Relaxed structures from a DFT study of the reaction AlCl3(g) → AlCl2* + Cl* (dissociative adsorption; AlCl2 goes to the C atom and Cl to the Si atom) at two bonded surface atoms (bare Si and bare C) on otherwise H-covered 4H-SiC(11-20)

They can include metastable forms, forms that only their symmetry keeps from distorting, and reference structures, such as a clean host or a free molecule. Many lattices were held, and may come from another functional. Learned potentials proposed many of the starting structures, and made any amorphous part.

A slab (1 Al, 40 C, 3 Cl, 30 H and 40 Si atoms), relaxed in r2SCAN+rVV10 with the first 32 atoms held:
114
Lattice="10.6518 0 0 0 10.0684 0 0 0 22.5" pbc="T T F"
H 0.185 2.021 6
H 5.511 2.021 6
H 3.736 4.538 6
H 9.062 4.538 6
H 1.59 7.055 6
H 6.916 7.055 6
H 3.365 9.572 6
H 8.691 9.572 6
H 3.172 2.25 6.335
H 8.498 2.25 6.335
H 1.397 4.767 6.335
H 6.723 4.767 6.335
H 3.929 7.284 6.335
H 9.255 7.284 6.335
H 0.379 9.801 6.335
H 5.704 9.801 6.335
Si 2.663 0 7.217
Si 7.989 0 7.217
C 2.663 1.89 7.217
C 7.989 1.89 7.217
Si 0.888 2.517 7.217
Si 6.213 2.517 7.217
C 0.888 4.407 7.217
C 6.213 4.407 7.217
Si 4.438 5.034 7.217
Si 9.764 5.034 7.217
C 4.438 6.924 7.217
C 9.764 6.924 7.217
Si 0.888 7.551 7.217
Si 6.213 7.551 7.217
C 0.888 9.441 7.217
C 6.213 9.441 7.217
Si 5.317 0.005 8.735
Si 10.642 0.004 8.738
C 5.323 1.897 8.735
C 10.65 1.896 8.742
Si 3.554 2.52 8.738
Si 8.881 2.521 8.736
C 8.881 4.403 8.747
Si 1.783 5.039 8.742
Si 7.11 5.039 8.748
C 1.777 6.929 8.742
C 7.104 6.929 8.735
Si 3.545 7.556 8.736
Si 8.873 7.556 8.737
C 3.546 9.437 8.744
C 8.872 9.436 8.743
C 3.555 4.402 8.754
Si 2.654 0.004 10.274
Si 7.982 0.004 10.274
C 2.659 1.898 10.271
C 7.987 1.897 10.265
Si 0.887 2.519 10.278
Si 6.216 2.523 10.264
C 0.893 4.407 10.279
C 6.221 4.41 10.3
Si 4.448 5.039 10.286
Si 9.767 5.039 10.282
C 4.437 6.929 10.27
C 9.767 6.93 10.271
Si 0.885 7.555 10.276
Si 6.213 7.552 10.264
C 0.882 9.441 10.271
C 6.208 9.44 10.266
Si 5.314 0.011 11.795
Si 10.64 0.002 11.808
C 5.315 1.898 11.777
C 10.645 1.891 11.809
Si 3.55 2.512 11.808
Si 8.878 2.521 11.801
C 8.881 4.404 11.821
Si 1.771 5.042 11.823
C 1.78 6.928 11.814
C 7.108 6.925 11.786
Si 3.545 7.565 11.8
Si 8.874 7.559 11.803
C 3.546 9.441 11.808
C 8.872 9.439 11.809
C 3.545 4.402 11.851
Si 7.12 5.037 11.861
Si 2.651 0.007 13.335
Si 7.977 0.021 13.331
C 2.635 1.876 13.308
C 7.96 1.887 13.291
Si 0.884 2.518 13.337
Si 6.207 2.51 13.302
C 0.853 4.384 13.321
Si 4.518 5.075 13.283
Si 9.764 5.052 13.344
C 4.477 6.925 13.301
C 9.78 6.922 13.314
Si 0.88 7.56 13.337
Si 6.232 7.586 13.293
C 0.906 9.419 13.307
C 6.23 9.439 13.289
C 6.223 4.396 13.412
H 3.142 2.232 14.212
H 8.446 2.256 14.202
H 1.359 4.729 14.234
H 3.983 7.279 14.215
H 9.276 7.296 14.216
H 0.396 9.765 14.218
H 5.722 9.762 14.209
H 5.448 1.985 14.463
H 6.993 7.139 14.47
H 0.195 2.045 14.571
H 9.058 4.596 14.583
H 1.573 7.086 14.569
H 3.342 9.607 14.569
H 8.657 9.624 14.571
Cl 3.865 4.515 15.279
Al 6.448 4.597 15.394
Cl 7.144 2.921 16.483
Cl 6.529 6.221 16.74

A slab (1 Al, 40 C, 3 Cl, 30 H and 40 Si atoms), relaxed in r2SCAN+rVV10 with the first 32 atoms held:
114
Lattice="10.6518 0 0 0 10.0684 0 0 0 22.5" pbc="T T F"
H 0.185 2.021 6
H 5.511 2.021 6
H 3.736 4.538 6
H 9.062 4.538 6
H 1.59 7.055 6
H 6.916 7.055 6
H 3.365 9.572 6
H 8.691 9.572 6
H 3.172 2.25 6.335
H 8.498 2.25 6.335
H 1.397 4.767 6.335
H 6.723 4.767 6.335
H 3.929 7.284 6.335
H 9.255 7.284 6.335
H 0.379 9.801 6.335
H 5.704 9.801 6.335
Si 2.663 0 7.217
Si 7.989 0 7.217
C 2.663 1.89 7.217
C 7.989 1.89 7.217
Si 0.888 2.517 7.217
Si 6.213 2.517 7.217
C 0.888 4.407 7.217
C 6.213 4.407 7.217
Si 4.438 5.034 7.217
Si 9.764 5.034 7.217
C 4.438 6.924 7.217
C 9.764 6.924 7.217
Si 0.888 7.551 7.217
Si 6.213 7.551 7.217
C 0.888 9.441 7.217
C 6.213 9.441 7.217
Si 5.315 0.006 8.734
Si 10.642 0.004 8.738
C -0.001 1.896 8.742
C 5.322 1.897 8.736
Si 3.554 2.522 8.74
Si 8.881 2.52 8.734
C 8.881 4.402 8.745
Si 1.787 5.038 8.743
Si 7.109 5.04 8.746
C 1.776 6.929 8.743
C 7.103 6.929 8.736
Si 3.545 7.555 8.737
Si 8.872 7.556 8.736
C 3.545 9.438 8.744
C 8.873 9.436 8.742
C 3.557 4.403 8.758
Si 2.655 0.005 10.277
Si 7.98 0.002 10.271
C 2.663 1.9 10.275
C 7.986 1.895 10.259
Si 0.891 2.518 10.278
Si 6.213 2.523 10.267
C 0.9 4.407 10.284
C 6.219 4.409 10.294
Si 4.445 5.039 10.299
Si 9.774 5.039 10.27
C 4.434 6.929 10.271
C 9.766 6.928 10.27
Si 0.886 7.554 10.277
Si 6.208 7.554 10.263
C 0.882 9.44 10.271
C 6.205 9.442 10.265
Si 5.311 0.017 11.796
C 5.318 1.904 11.786
C 10.644 1.888 11.806
Si 3.553 2.52 11.818
Si 8.877 2.512 11.791
C 8.875 4.399 11.803
Si 1.785 5.039 11.834
Si 7.109 5.036 11.847
C 1.775 6.925 11.818
C 7.103 6.925 11.785
Si 3.543 7.56 11.804
Si 8.865 7.56 11.798
C 3.544 9.44 11.809
C 8.871 9.435 11.804
Si 10.639 10.067 11.806
C 3.567 4.407 11.879
Si 2.65 0.006 13.336
Si 7.975 0.014 13.326
C 2.633 1.875 13.311
C 7.965 1.879 13.279
Si 0.881 2.506 13.338
Si 6.209 2.513 13.32
C 0.835 4.375 13.331
Si 9.773 5.062 13.282
C 4.471 6.93 13.301
C 9.769 6.917 13.316
Si 0.878 7.559 13.341
Si 6.212 7.592 13.286
C 0.902 9.417 13.308
C 6.228 9.443 13.285
C 6.265 4.402 13.428
Si 4.529 5.074 13.37
H 3.134 2.238 14.216
H 8.478 2.214 14.187
H 1.34 4.724 14.241
H 3.985 7.297 14.215
H 9.264 7.279 14.222
H 0.391 9.765 14.218
H 5.722 9.77 14.205
H 5.452 1.986 14.479
H 8.995 4.589 14.54
H 6.935 7.146 14.482
H 0.189 2.03 14.57
H 1.56 7.082 14.576
H 3.337 9.604 14.571
H 8.654 9.616 14.566
Cl 3.717 4.575 15.243
Al 7.19 4.61 15.204
Cl 7.346 2.861 16.4
Cl 7.454 6.166 16.61

A slab (1 Al, 40 C, 3 Cl, 30 H and 40 Si atoms), relaxed in r2SCAN+rVV10 with the first 32 atoms held:
114
Lattice="10.6518 0 0 0 10.0684 0 0 0 22.5" pbc="T T F"
H 0.185 2.021 6
H 5.511 2.021 6
H 3.736 4.538 6
H 9.062 4.538 6
H 1.59 7.055 6
H 6.916 7.055 6
H 3.365 9.572 6
H 8.691 9.572 6
H 3.172 2.25 6.335
H 8.498 2.25 6.335
H 1.397 4.767 6.335
H 6.723 4.767 6.335
H 3.929 7.284 6.335
H 9.255 7.284 6.335
H 0.379 9.801 6.335
H 5.704 9.801 6.335
Si 2.663 0 7.217
Si 7.989 0 7.217
C 2.663 1.89 7.217
C 7.989 1.89 7.217
Si 0.888 2.517 7.217
Si 6.213 2.517 7.217
C 0.888 4.407 7.217
C 6.213 4.407 7.217
Si 4.438 5.034 7.217
Si 9.764 5.034 7.217
C 4.438 6.924 7.217
C 9.764 6.924 7.217
Si 0.888 7.551 7.217
Si 6.213 7.551 7.217
C 0.888 9.441 7.217
C 6.213 9.441 7.217
Si 5.316 0.005 8.735
Si 10.642 0.004 8.738
C 5.323 1.897 8.735
C 10.65 1.896 8.741
Si 3.554 2.52 8.738
Si 8.88 2.521 8.736
C 8.881 4.403 8.747
Si 1.783 5.039 8.742
Si 7.11 5.04 8.748
C 1.777 6.929 8.742
C 7.104 6.929 8.735
Si 3.545 7.556 8.736
Si 8.873 7.556 8.737
C 3.546 9.437 8.744
C 8.872 9.436 8.743
C 3.555 4.402 8.755
Si 2.654 0.004 10.275
Si 7.982 0.004 10.274
C 2.66 1.898 10.271
C 7.987 1.897 10.265
Si 0.887 2.519 10.277
Si 6.215 2.523 10.265
C 0.893 4.407 10.279
C 6.221 4.41 10.3
Si 4.448 5.039 10.286
Si 9.768 5.039 10.281
C 4.437 6.929 10.271
C 9.766 6.93 10.271
Si 0.885 7.555 10.276
Si 6.213 7.552 10.264
C 0.882 9.441 10.271
C 6.208 9.44 10.266
Si 5.313 0.011 11.795
Si 10.64 0.002 11.808
C 5.315 1.898 11.778
C 10.644 1.891 11.808
Si 3.55 2.511 11.809
Si 8.878 2.521 11.801
C 8.881 4.403 11.821
Si 1.771 5.042 11.824
C 1.779 6.928 11.814
C 7.107 6.925 11.786
Si 3.544 7.564 11.8
Si 8.873 7.559 11.803
C 3.546 9.44 11.808
C 8.871 9.439 11.809
C 3.545 4.401 11.852
Si 7.12 5.037 11.861
Si 2.651 0.007 13.335
Si 7.977 0.021 13.332
C 2.636 1.876 13.307
C 7.96 1.887 13.291
Si 0.884 2.517 13.336
Si 6.207 2.51 13.303
C 0.853 4.384 13.322
Si 4.519 5.074 13.283
Si 9.764 5.052 13.344
C 4.476 6.924 13.302
C 9.779 6.922 13.314
Si 0.879 7.56 13.337
Si 6.232 7.586 13.293
C 0.906 9.419 13.307
C 6.23 9.439 13.289
C 6.223 4.396 13.412
H 3.142 2.233 14.212
H 8.447 2.256 14.202
H 1.359 4.728 14.235
H 3.982 7.277 14.217
H 9.274 7.296 14.215
H 0.395 9.766 14.218
H 5.721 9.762 14.21
H 5.448 1.984 14.463
H 6.995 7.139 14.469
H 0.195 2.044 14.57
H 9.058 4.597 14.584
H 1.573 7.087 14.569
H 3.343 9.606 14.568
H 8.656 9.623 14.572
Cl 3.87 4.512 15.283
Al 6.449 4.598 15.395
Cl 7.151 2.924 16.484
Cl 6.529 6.22 16.742
